vdW-DF2 gives pyridine* on clean Ir(111) (coverage 0.98 per nm², intact) a shortest bond from adsorbate C to surface Ir of 2.28 Å.